{"formula": "adsorbed SiH3Cl → adsorbed SiH3 + adsorbed Cl on Co/Si-terminated CoSi(100) bearing 3.2 Me-amd ligands per nm²", "case": "1.56 nm² cell, Me-amd: N,N'-dimethylacetamidinate", "xc": "r2SCAN+rVV10//rev-vdW-DF2", "remark": "the same calculation in rev-vdW-DF2 missed its lab check on clean surfaces' barriers; the layer has a lower arrangement that the search missed; the slab's lower magnetic state isn't used; the clean surface's cell may differ in width", "change in transition-state energy from the clean surface, with both energies relative to the gas [eV]": 1.25}